DFT results

| compound | symmetry | case | theory | remark | highest optical phonon frequency at Γ [1/cm] |
|---|---|---|---|---|---|
| CdZnTe2 | Pmc21 | +1.5% shear strain between [100] and [001] | PBEsol | without LO-TO splitting | 179 |